{"compound": "Na2Zn", "space_group": "I4/mcm, No. 140", "system": "(1 0 1) facet, 6.7-Å-thick slab", "method": "PBE", "⟨d_NN⟩ [Å]": 2.915, "film thickness t from the outermost nuclear positions [Å]": 5.356, "shortest interatomic distance d_min [Å]": 2.539}